First-principles data

| Formula | Space group | Functional | Volume per atom [Å^3/atom] |
|---|---|---|---|
| trigonal ordered Hf0.5Zr0.5S0.25Se1.75 | P3m1, no. 156 | r²SCAN+rVV10 | 25.1 |